Formula  Case  Theory  Remark  Result
fcc Cu Σ3(111)[11̄0] symmetrical tilt grain boundary with N solute  lowest-energy site, one solute atom per 0.66 nm²  DFT (r2SCAN)  -  shortest N-Cu distance from the solute 1.91 Å; Bader charge of the N solute -1.25 e; Voronoi volume of the N solute 7.0 Å³
N at the Cu(111)/Ta₂N(0001) coincidence interface (trigonal Ta₂N, Ta-terminated)  optimal segregation site, A = 0.72 nm² per solute, coincidence lattice of 13:9 surface meshes, azimuthal rotation 13.9°, Ta₂N strained by -1.2% and -1.2%  DFT (r2SCAN)  an idealized interface, with no sites tried inside the Ta2N  shortest N-Cu distance from the solute 1.97 Å; shortest N-Ta distance from the solute 2.07 Å; shortest N-N distance from the solute 2.56 Å; Bader charge of the N solute -1.51 e; Voronoi volume of the N solute 9.1 Å³